Relaxed structures from a DFT study of Ce on Ge's site in GeSi3 (P-4m2)

They can include metastable forms and reference structures, such as a clean host or a free molecule. Learned potentials proposed many of the starting structures, and made any amorphous part.

A periodic cell (CeGe23Si72, atomic moments summing to 1.4 μB), relaxed in r2SCAN with forces of up to 0.13 eV/Å left:
96
Lattice="7.7711 0 -10.9852 3.8855 11.6566 -5.4926 7.7711 3.8855 10.9852" pbc="T T T"
Si 9.73 9.671 -13.737
Si 9.719 7.74 -12.403
Si 9.719 11.604 -12.378
Si 13.605 11.648 -12.376
Ge 11.651 7.779 -10.988
Ge 11.659 11.665 -10.976
Ce 8.372 0.795 -10.579
Si 11.663 5.844 -9.578
Si 7.775 5.871 -9.574
Si 7.808 9.693 -9.643
Si 11.662 9.719 -9.577
Si 15.58 13.623 -9.549
Si 7.726 2.941 -8.842
Si 9.724 5.848 -8.233
Si 9.71 9.727 -8.245
Si 13.607 9.724 -8.238
Si 9.809 2.016 -8.112
Si 5.991 11.518 -7.179
Si 5.83 3.874 -6.9
Si 5.821 7.737 -6.888
Si 9.716 7.791 -6.895
Si 13.599 7.779 -6.902
Si 9.73 11.678 -6.905
Si 13.616 11.666 -6.897
Si 9.759 3.957 -6.813
Ge 3.889 0.016 -5.491
Ge 3.887 3.926 -5.493
Ge 7.769 3.896 -5.472
Ge 3.882 7.799 -5.479
Ge 7.769 7.774 -5.496
Ge 11.659 7.782 -5.496
Ge 7.766 11.637 -5.53
Ge 11.669 11.664 -5.498
Ge 15.557 11.665 -5.49
Ge 11.702 3.927 -5.431
Si 7.783 1.949 -4.079
Si 3.908 1.981 -4.115
Si 3.891 5.849 -4.085
Si 7.769 5.84 -4.075
Si 11.686 5.87 -4.058
Si 7.736 9.712 -4.089
Si 11.651 9.723 -4.098
Si 15.541 9.709 -4.104
Si 3.845 9.776 -4.136
Si 11.657 13.608 -4.101
Si 15.557 13.615 -4.097
Si 5.776 9.708 -2.76
Si 9.697 9.713 -2.765
Si 13.599 9.726 -2.759
Si 13.606 13.615 -2.763
Si 5.83 1.965 -2.748
Si 9.73 1.954 -2.743
Si 9.723 5.831 -2.745
Si 13.612 5.801 -2.718
Si 5.826 5.854 -2.734
Si 9.715 13.597 -2.749
Si 1.972 3.854 -1.416
Si 5.844 3.904 -1.402
Si 9.747 3.891 -1.396
Si 5.836 7.791 -1.385
Si 9.711 7.775 -1.411
Si 13.581 7.774 -1.432
Si 9.703 11.647 -1.42
Si 13.602 11.671 -1.423
Si 13.79 3.91 -1.307
Ge 15.534 7.861 -0.055
Ge 3.9 3.903 0.002
Ge 7.793 3.898 -0.003
Ge 11.731 3.884 -0.042
Ge 7.78 7.781 0.009
Ge 11.656 7.781 -0.007
Ge 7.787 11.682 0.016
Ge 11.651 11.65 -0.03
Ge 15.56 11.657 -0.044
Si 3.887 1.948 1.381
Si 7.776 5.835 1.404
Si 11.634 5.818 1.366
Si 7.779 9.726 1.405
Si 11.655 9.721 1.393
Si 11.641 13.583 1.372
Si 13.63 13.454 2.619
Si 5.834 5.832 2.747
Si 9.718 5.838 2.744
Si 9.722 9.734 2.746
Si 13.595 9.7 2.738
Si 13.504 5.778 2.786
Si 9.752 13.652 2.79
Si 5.826 3.891 4.089
Si 9.725 3.894 4.082
Si 9.722 7.786 4.082
Si 9.728 11.678 4.087
Ge 7.781 3.882 5.479
Ge 7.776 7.768 5.479
Si 7.759 5.828 6.883
Si 9.731 5.805 8.187
Si 9.713 9.693 8.224

A periodic cell (CeGe11Si36, atomic moments summing to 1.3 μB), relaxed in r2SCAN with forces of up to 0.19 eV/Å left:
48
Lattice="-3.8855 -7.7711 -5.4926 3.8855 -7.7711 5.4926 -7.7711 3.8855 5.4926" pbc="T T T"
Ce -4.273 -7.329 -4.71
Si -5.878 -5.784 -2.602
Si -1.95 -11.772 -1.403
Si -1.914 -7.851 -1.395
Si -5.774 -7.817 -1.375
Si -1.921 -3.907 -1.378
Si -5.865 -3.867 -1.28
Ge -3.853 -11.695 0.043
Ge -3.832 -7.819 0.03
Ge -7.856 -3.916 0.03
Ge -3.853 -3.915 0.042
Si 0.013 -9.876 1.368
Si -3.859 -9.749 1.433
Si -7.741 -5.874 1.408
Si -3.838 -5.867 1.417
Si 0.023 -5.891 1.357
Si -7.718 -1.975 1.404
Si -3.815 -1.969 1.415
Si 0.097 -2.222 1.49
Si 0.067 -12.657 2.05
Si -5.788 -5.865 2.742
Si -5.788 -9.821 2.787
Si -1.907 -9.768 2.771
Si -9.649 -5.94 2.802
Si -1.889 -5.846 2.754
Si -9.595 -1.976 2.813
Si -5.774 -1.973 2.753
Si -1.878 -2.013 2.779
Si 1.969 -7.864 3.952
Si -5.739 -7.831 4.034
Si -1.882 -7.799 4.082
Si -5.793 -3.929 4.091
Si -1.915 -3.93 4.135
Si -5.777 -0.027 4.073
Si -6 -11.676 4.22
Ge -7.72 -7.884 5.35
Ge -7.73 -0.085 5.449
Ge -3.832 -7.817 5.485
Ge 0.084 -7.813 5.467
Ge -7.733 -3.972 5.511
Ge -3.864 -3.938 5.524
Ge -3.856 -0.058 5.511
Si -3.84 -5.893 6.902
Si 0.009 -5.875 6.916
Si -3.844 -1.995 6.918
Si -5.817 -5.921 8.192
Si -5.837 -2.019 8.198
Si -1.925 -5.805 8.312

A periodic cell (CeGe23Si72, atomic moments summing to 1.4 μB), relaxed in r2SCAN:
96
Lattice="7.7711 0 -10.9852 3.8855 11.6566 -5.4926 7.7711 3.8855 10.9852" pbc="T T T"
Si 9.74 9.662 -13.739
Si 9.725 11.638 -12.384
Si 13.573 11.605 -12.407
Si 9.691 7.77 -12.343
Ge 11.656 7.761 -10.978
Ge 11.658 11.651 -10.974
Ge 7.747 7.79 -10.948
Ce 7.263 0.481 -10.237
Si 7.764 5.793 -9.592
Si 11.655 5.819 -9.581
Si 11.643 9.706 -9.575
Si 15.52 13.56 -9.617
Si 7.726 9.732 -9.546
Si 7.791 2.954 -8.913
Si 9.787 1.924 -8.206
Si 9.71 5.808 -8.248
Si 9.69 9.713 -8.247
Si 13.593 9.704 -8.243
Si 5.789 9.776 -8.183
Si 13.606 13.583 -8.239
Si 5.731 2.032 -8.1
Si 9.727 3.884 -6.871
Si 5.838 7.777 -6.923
Si 9.694 7.766 -6.918
Si 13.593 7.761 -6.904
Si 9.676 11.641 -6.88
Si 13.586 11.646 -6.892
Si 5.772 3.961 -6.788
Si 5.594 11.668 -6.745
Ge 7.774 3.882 -5.466
Ge 11.667 3.883 -5.469
Ge 7.766 7.762 -5.497
Ge 11.635 7.776 -5.528
Ge 7.687 11.636 -5.53
Ge 11.634 11.647 -5.501
Ge 15.54 11.64 -5.503
Si 3.857 1.905 -4.065
Si 7.762 1.939 -4.069
Si 3.861 5.815 -4.062
Si 7.77 5.832 -4.074
Si 11.637 5.856 -4.116
Si 3.938 9.479 -4.055
Si 7.769 9.713 -4.099
Si 11.648 9.707 -4.102
Si 15.543 9.702 -4.096
Si 11.663 13.592 -4.097
Si 15.569 13.593 -4.106
Si 13.575 5.816 -2.812
Si 9.709 9.699 -2.757
Si 13.595 9.698 -2.766
Si 9.718 13.588 -2.755
Si 13.616 13.582 -2.765
Si 1.924 1.865 -2.718
Si 5.81 1.914 -2.742
Si 5.82 5.813 -2.744
Si 9.719 5.827 -2.746
Si 5.843 9.637 -2.736
Si 17.471 9.728 -2.734
Si 13.604 3.83 -1.593
Si 1.981 3.861 -1.45
Si 5.828 3.868 -1.409
Si 9.727 3.884 -1.406
Si 5.843 7.734 -1.368
Si 13.563 7.743 -1.442
Si 9.708 7.766 -1.399
Si 9.713 11.644 -1.416
Si 13.612 11.643 -1.415
Ge 11.713 3.865 -0.054
Ge 15.549 7.79 -0.121
Ge 3.888 3.875 -0.003
Ge 7.779 3.871 -0.011
Ge 7.78 7.738 0.02
Ge 11.653 7.772 -0.003
Ge 7.754 11.624 -0.038
Ge 11.663 11.645 -0.024
Ge 15.531 15.523 -0.003
Si 3.905 1.919 1.377
Si 7.78 5.802 1.413
Si 11.664 5.822 1.385
Si 7.76 9.698 1.395
Si 11.654 9.717 1.399
Si 11.666 13.578 1.391
Si 5.828 5.808 2.746
Si 9.723 5.793 2.749
Si 9.704 9.684 2.73
Si 13.592 9.709 2.744
Si 9.692 13.519 2.67
Si 5.825 3.872 4.092
Si 9.712 3.858 4.089
Si 9.714 7.751 4.085
Si 9.702 11.623 4.069
Ge 11.658 11.551 5.432
Ge 7.767 3.871 5.491
Ge 7.767 7.758 5.477
Ge 11.596 7.751 5.57
Si 7.78 5.826 6.886

A periodic cell (CeGe23Si72, charge -1, atomic moments summing to 0.9 μB), relaxed in r2SCAN with forces of up to 0.15 eV/Å left:
96
Lattice="7.7711 0 -10.9852 3.8855 11.6566 -5.4926 7.7711 3.8855 10.9852" pbc="T T T"
Si 9.766 9.674 -13.751
Si 9.692 5.839 -13.703
Si 9.68 7.779 -12.353
Si 9.707 11.624 -12.386
Si 13.574 11.584 -12.412
Ge 11.647 7.758 -10.981
Ge 11.651 11.65 -10.98
Ge 7.745 7.792 -10.943
Si 7.761 5.811 -9.576
Si 11.647 5.819 -9.573
Si 11.637 9.701 -9.58
Si 15.503 13.548 -9.631
Si 7.718 9.733 -9.545
Si 7.775 3.092 -8.745
Si 9.765 1.889 -8.221
Si 9.706 5.816 -8.236
Si 9.686 9.711 -8.243
Si 13.586 9.701 -8.24
Si 13.598 13.579 -8.236
Si 9.689 3.861 -6.904
Si 5.812 7.783 -6.905
Si 9.696 7.766 -6.911
Si 13.587 7.757 -6.898
Si 9.68 11.634 -6.88
Si 13.59 11.639 -6.888
Si 5.794 3.948 -6.815
Si 5.61 11.672 -6.762
Ge 7.77 3.88 -5.452
Ge 11.637 3.879 -5.483
Ge 7.758 7.761 -5.494
Ge 11.632 7.769 -5.514
Ge 7.694 11.632 -5.532
Ge 11.638 11.641 -5.492
Ge 15.542 11.636 -5.495
Ge 3.845 3.894 -5.43
Si 3.861 1.928 -4.08
Si 7.756 1.93 -4.065
Si 3.854 5.83 -4.057
Si 7.765 5.827 -4.067
Si 11.638 5.837 -4.113
Si 3.945 9.651 -4.123
Si 7.756 9.706 -4.092
Si 11.649 9.695 -4.091
Si 15.542 9.689 -4.093
Si 11.661 13.581 -4.089
Si 15.574 13.585 -4.097
Si 13.568 5.793 -2.796
Si 9.703 9.696 -2.752
Si 13.599 9.684 -2.753
Si 13.616 13.575 -2.76
Si 1.936 1.874 -2.722
Si 5.806 1.915 -2.736
Si 5.815 5.808 -2.733
Si 9.718 5.825 -2.741
Si 5.818 9.63 -2.74
Si 9.711 13.585 -2.75
Si 13.606 3.779 -1.602
Si 1.961 3.857 -1.438
Si 5.818 3.861 -1.399
Si 9.722 3.876 -1.403
Si 5.839 7.729 -1.371
Si 13.583 7.722 -1.425
Si 9.71 7.759 -1.394
Si 9.707 11.637 -1.412
Si 13.61 11.633 -1.412
Ge 11.713 3.85 -0.058
Ge 15.552 7.791 -0.064
Ge 3.875 3.872 0.009
Ge 7.771 3.865 -0.003
Ge 7.775 7.735 0.025
Ge 11.658 7.762 0.006
Ge 7.741 11.612 -0.036
Ge 11.661 11.637 -0.019
Ge 15.53 15.531 0.008
Ce 15.052 4.594 0.648
Si 3.894 1.903 1.381
Si 7.77 5.795 1.419
Si 11.653 5.799 1.388
Si 7.761 9.69 1.402
Si 11.654 9.708 1.407
Si 11.66 13.568 1.391
Si 9.705 9.681 2.743
Si 9.671 13.498 2.65
Si 5.819 5.808 2.753
Si 9.715 5.791 2.752
Si 13.591 9.723 2.753
Si 13.552 13.661 2.809
Si 13.484 5.887 2.885
Si 5.814 3.866 4.098
Si 9.713 3.852 4.09
Si 9.717 7.744 4.091
Si 9.709 11.62 4.079
Ge 7.764 3.865 5.489
Ge 7.766 7.746 5.484
Ge 11.649 11.614 5.483
Si 7.775 5.811 6.894

A periodic cell (CeGe23Si72, charge -1, atomic moments summing to 0.9 μB), relaxed in r2SCAN with forces of up to 0.11 eV/Å left:
96
Lattice="7.7711 0 -10.9852 3.8855 11.6566 -5.4926 7.7711 3.8855 10.9852" pbc="T T T"
Si 9.764 9.697 -13.767
Si 9.734 7.772 -12.423
Si 9.718 11.629 -12.401
Si 13.617 11.636 -12.381
Ge 7.81 7.815 -11.04
Ge 11.661 7.778 -10.998
Ge 11.66 11.673 -10.994
Ce 8.134 1 -10.644
Si 7.817 9.733 -9.651
Si 7.773 5.924 -9.567
Si 11.657 5.851 -9.578
Si 11.662 9.73 -9.587
Si 15.574 13.614 -9.568
Si 7.765 3.117 -8.741
Si 9.715 9.729 -8.252
Si 9.721 5.851 -8.234
Si 13.606 9.715 -8.246
Si 13.618 13.597 -8.24
Si 9.799 1.966 -8.144
Si 5.833 11.463 -7.064
Si 5.842 3.873 -6.905
Si 9.724 3.931 -6.852
Si 5.823 7.753 -6.904
Si 9.722 7.796 -6.896
Si 13.61 7.776 -6.896
Si 9.707 11.679 -6.905
Si 13.611 11.658 -6.895
Ge 3.892 0.035 -5.504
Ge 3.903 3.935 -5.466
Ge 7.769 3.895 -5.463
Ge 11.678 3.916 -5.455
Ge 7.77 7.777 -5.503
Ge 11.665 7.787 -5.496
Ge 3.9 7.852 -5.478
Ge 7.723 11.629 -5.544
Ge 11.654 11.679 -5.51
Ge 15.561 11.668 -5.501
Si 3.893 9.879 -4.167
Si 3.897 1.977 -4.083
Si 7.78 1.952 -4.069
Si 3.902 5.893 -4.093
Si 7.776 5.85 -4.069
Si 11.68 5.866 -4.07
Si 7.747 9.72 -4.087
Si 11.66 9.741 -4.102
Si 15.559 9.722 -4.1
Si 11.662 13.623 -4.094
Si 15.569 13.621 -4.098
Si 1.97 5.832 -2.775
Si 5.789 9.705 -2.765
Si 9.708 9.712 -2.771
Si 13.608 9.721 -2.77
Si 13.619 13.604 -2.766
Si 5.831 1.962 -2.741
Si 9.728 5.832 -2.746
Si 13.608 5.789 -2.732
Si 5.829 5.851 -2.74
Si 1.964 3.875 -1.445
Si 5.831 3.908 -1.4
Si 9.722 3.888 -1.405
Si 5.847 7.791 -1.392
Si 9.725 7.781 -1.406
Si 13.595 7.775 -1.436
Si 9.709 11.652 -1.424
Si 13.616 11.667 -1.423
Si 13.726 3.866 -1.345
Ge 15.547 7.936 -0.059
Ge 3.88 3.899 -0.004
Ge 7.779 3.903 -0.007
Ge 11.694 3.882 -0.049
Ge 7.789 7.785 0.004
Ge 11.673 7.778 -0.006
Ge 7.786 11.665 0.007
Ge 11.659 11.651 -0.038
Si 3.881 1.936 1.377
Si 7.784 5.846 1.408
Si 11.659 5.817 1.373
Si 7.789 9.727 1.418
Si 11.657 9.73 1.395
Si 11.655 13.586 1.371
Si 13.655 13.474 2.61
Si 5.822 1.942 2.729
Si 5.836 5.827 2.742
Si 9.732 5.839 2.741
Si 13.589 9.707 2.74
Si 13.553 5.791 2.759
Si 9.728 9.72 2.753
Si 9.738 13.618 2.758
Si 5.825 3.89 4.087
Si 9.724 3.894 4.077
Si 9.74 7.785 4.098
Si 9.743 11.673 4.09
Ge 7.78 3.886 5.477
Ge 7.785 7.769 5.485
Si 7.77 5.832 6.894
Si 9.723 5.757 8.222

A periodic cell (CeGe11Si36, charge -1, atomic moments summing to 0.8 μB), relaxed in r2SCAN with forces of up to 0.17 eV/Å left:
48
Lattice="-3.8855 -7.7711 -5.4926 3.8855 -7.7711 5.4926 -7.7711 3.8855 5.4926" pbc="T T T"
Si -1.981 -9.7 -2.769
Si -1.982 -5.842 -2.767
Si -5.749 -5.81 -2.703
Si -1.933 -11.631 -1.428
Si -5.784 -7.768 -1.374
Si -1.935 -7.767 -1.423
Si -5.753 -3.893 -1.35
Si -1.912 -3.922 -1.411
Ge -3.844 -11.654 0.031
Ge 0.001 -11.734 0.001
Ge -3.84 -7.763 0.036
Ge -3.812 -3.886 0.041
Ge -7.706 -7.762 0.063
Ge -7.606 -3.865 0.122
Si -0.012 -13.752 1.332
Si -0.024 -5.788 1.348
Si -3.854 -9.711 1.433
Si -0.025 -9.745 1.354
Si -3.851 -5.83 1.447
Si -0.024 -1.799 1.352
Si -7.735 -5.828 1.479
Si -3.824 -1.976 1.483
Si -7.737 -1.921 1.492
Si 1.886 -9.828 2.694
Si 1.89 -5.727 2.682
Si -5.755 -9.734 2.832
Si -1.911 -9.738 2.79
Si -5.786 -5.849 2.811
Si -1.906 -5.822 2.793
Si -1.873 -1.964 2.807
Si -5.779 -1.93 2.81
Si 0.733 -7.784 3.279
Si -1.832 -7.777 4.119
Si -5.801 -3.886 4.126
Si -1.926 -3.893 4.149
Si -5.761 0.018 4.135
Si -5.597 -11.648 4.211
Si -5.777 -7.783 4.158
Ge -7.775 -3.878 5.482
Ge -7.747 0.085 5.486
Ge -3.811 -7.77 5.554
Ge 0.085 -7.788 5.633
Ge -3.865 -3.897 5.561
Si -3.843 -5.824 6.975
Si 0.068 -5.802 6.952
Si -3.848 -1.949 6.959
Si -1.848 -5.789 8.312
Ce -4.471 -3.9 10.044

A periodic cell (CeGe23Si72, charge -1, atomic moments summing to 0.9 μB), relaxed in r2SCAN:
96
Lattice="7.7711 0 -10.9852 3.8855 11.6566 -5.4926 7.7711 3.8855 10.9852" pbc="T T T"
Si 9.749 9.694 -13.737
Si 9.71 7.766 -12.39
Si 13.579 11.641 -12.434
Si 9.703 11.652 -12.408
Ge 7.762 3.834 -10.953
Ge 11.66 7.768 -11
Ge 11.65 11.654 -11.007
Si 7.752 1.799 -9.634
Si 7.754 5.82 -9.603
Si 11.656 5.828 -9.593
Si 7.761 9.716 -9.617
Si 11.658 9.713 -9.599
Si 15.501 13.588 -9.639
Si 9.675 1.926 -8.282
Si 9.699 5.835 -8.267
Si 9.704 9.728 -8.271
Si 13.607 9.711 -8.253
Si 5.862 1.96 -8.235
Si 5.827 5.834 -8.237
Si 5.863 9.745 -8.221
Si 5.828 3.893 -6.893
Si 9.695 3.875 -6.948
Si 5.817 7.783 -6.896
Si 9.688 7.788 -6.939
Si 13.594 7.773 -6.903
Si 9.788 11.66 -6.911
Si 13.629 11.656 -6.915
Si 6.045 11.657 -6.837
Ge 7.777 3.887 -5.499
Ge 11.636 3.884 -5.547
Ge 3.888 7.819 -5.464
Ge 7.769 7.778 -5.503
Ge 11.622 7.787 -5.545
Ge 11.71 11.663 -5.502
Ge 15.56 11.655 -5.502
Ge 7.925 11.657 -5.449
Si 3.865 9.855 -4.157
Si 7.762 1.935 -4.101
Si 3.882 1.952 -4.115
Si 3.869 5.839 -4.105
Si 7.762 5.834 -4.096
Si 11.609 5.836 -4.146
Si 7.776 9.707 -4.077
Si 11.654 9.711 -4.115
Si 15.542 9.716 -4.09
Si 11.657 13.611 -4.109
Si 15.558 13.571 -4.058
Si 5.82 1.948 -2.759
Si 9.704 1.942 -2.759
Si 5.811 5.828 -2.763
Si 9.702 5.833 -2.755
Si 13.552 5.923 -2.828
Si 5.782 9.717 -2.798
Si 13.588 9.726 -2.759
Si 13.59 13.604 -2.754
Si 1.981 1.916 -2.727
Si 1.94 5.821 -2.743
Si 9.726 9.711 -2.748
Si 9.727 13.601 -2.748
Si 12.394 3.889 -2.225
Si 1.921 3.874 -1.399
Si 5.807 3.888 -1.415
Si 9.747 3.886 -1.41
Si 5.821 7.783 -1.437
Si 9.709 7.771 -1.411
Si 13.605 7.796 -1.401
Si 9.711 11.657 -1.407
Si 13.59 11.665 -1.411
Ce 14.95 3.902 -0.911
Ge 7.737 11.641 -0.053
Ge 3.872 3.88 -0.006
Ge 7.761 3.889 -0.032
Ge 7.759 7.769 -0.021
Ge 11.653 7.766 -0.008
Ge 15.538 11.647 -0.014
Ge 11.655 11.657 0.006
Ge 11.656 3.885 0.092
Si 3.892 1.949 1.418
Si 7.763 5.824 1.381
Si 11.673 5.854 1.438
Si 7.764 9.714 1.372
Si 11.654 9.708 1.403
Si 11.669 13.612 1.416
Si 5.831 5.835 2.735
Si 9.701 5.834 2.735
Si 9.7 9.701 2.729
Si 9.667 13.508 2.673
Si 5.83 3.891 4.072
Si 9.708 3.892 4.076
Si 9.706 7.769 4.084
Si 9.735 11.628 4.089
Ge 7.765 3.89 5.488
Ge 11.651 3.893 5.474
Ge 7.768 7.771 5.496
Ge 11.655 7.786 5.481
Si 7.786 5.821 6.91

A periodic cell (CeGe23Si72, charge +1, atomic moments summing to 0.9 μB), relaxed in r2SCAN:
96
Lattice="7.7711 0 -10.9852 3.8855 11.6566 -5.4926 7.7711 3.8855 10.9852" pbc="T T T"
Si 9.735 9.707 -13.762
Si 9.731 7.77 -12.416
Si 9.702 11.611 -12.366
Si 13.589 11.641 -12.38
Ge 11.659 7.785 -10.998
Ge 11.649 11.667 -10.977
Si 7.779 5.906 -9.565
Si 11.661 5.852 -9.586
Si 7.797 9.691 -9.63
Si 11.662 9.718 -9.583
Si 15.56 13.611 -9.571
Si 7.664 2.522 -9.078
Si 9.729 5.853 -8.236
Si 9.715 9.72 -8.245
Si 13.605 9.723 -8.241
Si 9.752 1.992 -8.143
Si 6.332 11.547 -7.366
Si 5.803 3.912 -6.867
Si 5.812 7.733 -6.864
Si 9.722 7.789 -6.891
Si 13.6 7.78 -6.901
Si 9.777 11.676 -6.918
Si 13.625 11.664 -6.902
Si 9.749 3.949 -6.839
Ge 7.769 3.897 -5.487
Ge 3.871 7.826 -5.46
Ge 7.774 7.77 -5.499
Ge 11.665 7.781 -5.493
Ge 7.846 11.642 -5.499
Ge 11.696 11.665 -5.489
Ge 15.56 11.666 -5.493
Ge 11.69 3.917 -5.448
Si 3.858 9.852 -4.169
Si 3.931 1.988 -4.132
Si 7.787 1.954 -4.088
Si 7.775 5.837 -4.082
Si 3.877 5.869 -4.068
Si 11.676 5.861 -4.065
Si 7.739 9.698 -4.084
Si 11.654 9.719 -4.094
Si 15.531 9.714 -4.1
Si 11.65 13.611 -4.099
Si 15.547 13.61 -4.095
Si 5.769 9.718 -2.773
Si 9.702 9.719 -2.762
Si 17.465 9.706 -2.752
Si 13.598 13.608 -2.759
Si 5.842 1.971 -2.75
Si 9.728 1.955 -2.743
Si 9.722 5.832 -2.743
Si 13.603 5.789 -2.709
Si 5.829 5.855 -2.743
Si 13.597 9.716 -2.75
Si 1.96 3.87 -1.388
Si 5.849 3.91 -1.408
Si 9.739 3.893 -1.397
Si 5.838 7.795 -1.402
Si 9.707 7.778 -1.413
Si 13.579 7.763 -1.413
Si 9.698 11.651 -1.416
Si 13.595 11.663 -1.42
Si 13.734 3.872 -1.322
Ge 15.564 11.668 -0.059
Ce 0.713 0.739 0.028
Ge 3.907 3.913 -0.005
Ge 7.788 3.899 -0.002
Ge 11.709 3.882 -0.024
Ge 7.775 7.783 0.001
Ge 11.646 7.782 -0.003
Ge 15.52 7.868 0
Ge 7.771 11.673 0.002
Ge 11.647 11.65 -0.025
Si 3.868 1.969 1.381
Si 7.762 5.839 1.398
Si 11.61 5.825 1.372
Si 7.773 9.725 1.398
Si 11.645 9.721 1.394
Si 11.614 13.588 1.37
Si 13.596 13.43 2.624
Si 5.819 1.94 2.745
Si 5.827 5.838 2.743
Si 9.695 5.84 2.745
Si 9.712 9.734 2.746
Si 13.587 9.711 2.736
Si 9.719 13.632 2.773
Si 13.43 5.818 2.855
Si 5.818 3.895 4.082
Si 9.71 3.892 4.075
Si 9.709 7.788 4.082
Si 9.728 11.673 4.089
Ge 7.772 3.88 5.476
Ge 11.638 3.895 5.495
Ge 7.77 7.773 5.487
Ge 11.637 7.841 5.501
Si 7.741 5.821 6.88
Si 9.739 5.861 8.151

A periodic cell (CeGe11Si36, charge +1, atomic moments summing to 0.9 μB), relaxed in r2SCAN with forces of up to 0.18 eV/Å left:
48
Lattice="-3.8855 -7.7711 -5.4926 3.8855 -7.7711 5.4926 -7.7711 3.8855 5.4926" pbc="T T T"
Ce -3.876 -7.674 -4.534
Si -5.919 -5.767 -2.7
Si -2.007 -11.71 -1.425
Si -5.806 -7.773 -1.419
Si -1.986 -7.77 -1.436
Si -5.891 -3.842 -1.357
Si -1.974 -3.835 -1.391
Ge -3.889 -7.782 0.005
Ge -7.888 -3.873 -0.027
Ge -3.911 -3.891 0.001
Si -7.789 -5.834 1.347
Si -3.898 -9.717 1.397
Si -0.009 -9.734 1.38
Si -0.006 -5.877 1.374
Si -3.889 -5.83 1.385
Si -7.789 -1.923 1.352
Si -3.905 -1.933 1.35
Si -0.027 -2.551 1.658
Si -0.018 -12.836 1.789
Si -5.844 -9.747 2.716
Si -1.954 -9.717 2.732
Si 1.935 -9.685 2.74
Si 1.929 -5.881 2.732
Si -5.846 -5.824 2.701
Si -1.948 -5.827 2.729
Si -5.843 -1.95 2.701
Si -9.693 -5.877 2.759
Si -2.014 -1.99 2.772
Si -9.662 -1.873 2.784
Si -5.785 -7.78 4.001
Si -5.838 -3.891 4.048
Si -5.801 0.001 4.006
Si -5.988 -11.649 4.082
Si -1.933 -7.772 4.062
Si 2.078 -7.781 4.114
Si -1.985 -3.921 4.122
Ge -7.769 -7.7 5.31
Ge 0.048 -7.768 5.424
Ge -7.757 -0.118 5.362
Ge -3.886 -7.759 5.454
Ge -7.775 -3.906 5.455
Ge -3.933 -3.903 5.504
Ge -0.03 -3.884 5.501
Ge -3.902 -0.015 5.455
Si -3.91 -5.852 6.879
Si -0.039 -5.846 6.858
Si -3.903 -1.946 6.871
Si -1.967 -5.797 8.225

A periodic cell (CeGe23Si72, charge +1, atomic moments summing to 0.9 μB), relaxed in r2SCAN with forces of up to 0.10 eV/Å left:
96
Lattice="7.7711 0 -10.9852 3.8855 11.6566 -5.4926 7.7711 3.8855 10.9852" pbc="T T T"
Ce 11.652 11.709 -15.477
Si 9.733 11.659 -12.385
Si 13.566 11.66 -12.392
Si 9.69 7.737 -12.336
Ge 11.646 7.769 -10.964
Ge 11.651 11.66 -10.962
Si 11.659 5.826 -9.573
Si 7.773 5.857 -9.589
Si 7.759 9.743 -9.566
Si 11.647 9.717 -9.566
Si 15.545 13.607 -9.572
Si 7.771 2.681 -9.22
Si 9.77 2.01 -8.183
Si 9.716 5.833 -8.238
Si 9.7 9.721 -8.233
Si 13.592 9.712 -8.233
Si 13.603 13.598 -8.233
Si 5.868 7.783 -6.947
Si 9.713 7.778 -6.892
Si 13.592 7.771 -6.893
Si 9.687 11.657 -6.881
Si 13.586 11.659 -6.891
Si 5.8 3.928 -6.836
Si 9.729 3.936 -6.831
Si 5.657 11.661 -6.836
Ge 7.763 3.889 -5.467
Ge 11.68 3.905 -5.456
Ge 7.769 7.762 -5.497
Ge 11.654 7.77 -5.49
Ge 15.532 11.649 -5.495
Ge 7.697 11.658 -5.533
Ge 11.636 11.659 -5.498
Si 3.87 1.92 -4.073
Si 7.765 1.949 -4.067
Si 3.881 5.782 -4.095
Si 7.774 5.838 -4.075
Si 11.672 5.847 -4.064
Si 7.766 9.721 -4.117
Si 11.641 9.723 -4.098
Si 15.532 9.712 -4.093
Si 11.647 13.604 -4.096
Si 15.521 13.61 -4.116
Si 3.867 9.069 -3.799
Si 5.823 5.819 -2.75
Si 9.698 9.709 -2.754
Si 13.584 9.721 -2.76
Si 13.589 13.597 -2.754
Si 5.814 1.93 -2.74
Si 9.72 5.825 -2.741
Si 13.61 5.791 -2.729
Si 5.866 9.657 -2.706
Si 17.418 13.548 -2.705
Si 1.989 3.874 -1.458
Si 5.828 3.881 -1.402
Si 9.723 3.887 -1.396
Si 5.828 7.729 -1.355
Si 9.704 7.77 -1.402
Si 13.553 7.768 -1.441
Si 9.707 11.656 -1.418
Si 13.587 11.662 -1.405
Si 13.746 3.883 -1.348
Ge 15.548 7.916 -0.155
Ge 3.886 3.893 -0.005
Ge 7.775 3.884 -0.007
Ge 11.709 3.882 -0.047
Ge 7.781 7.755 0.021
Ge 11.646 7.779 -0.001
Ge 7.771 11.666 -0.016
Ge 11.643 11.662 -0.007
Ge 15.511 11.699 0.023
Si 3.887 1.942 1.38
Si 7.773 5.816 1.413
Si 11.647 5.823 1.376
Si 7.748 9.718 1.39
Si 11.646 9.724 1.398
Si 11.653 13.598 1.406
Si 5.819 1.944 2.742
Si 9.72 5.823 2.746
Si 9.695 9.708 2.726
Si 13.595 9.702 2.73
Si 5.829 5.823 2.753
Si 13.539 5.891 2.797
Si 9.717 13.627 2.755
Si 13.589 13.645 2.752
Si 5.829 3.885 4.097
Si 9.707 3.884 4.082
Si 9.698 7.771 4.085
Si 9.67 11.66 4.051
Ge 11.657 11.493 5.351
Ge 7.772 3.882 5.497
Ge 11.646 3.884 5.478
Ge 11.616 7.73 5.518
Ge 7.762 7.766 5.489
Si 7.767 5.832 6.897
Si 9.702 5.779 8.241
Si 9.712 9.72 8.221
